First-principles data

CsRbTe3 (space group Cmc21), (110) surface, 13.7 Å film | HSE12 | theoretical band gap 1.8 eV
ordered In₀.₅Ga₀.₅S(010) (space group P2₁/m), 9.2 Å thick film | HISS | theoretical band gap 2.0 eV